Computed values

## Sc4GeS3 (I4/mmm), (100) surface, 10.5 Å film
GGA-PBEsol results
surface energy γ: 0.70 J/m^2

## Ti3MoCu2 (P4/mmm)
HSEsol results
calculated band-gap energy: 0.00 eV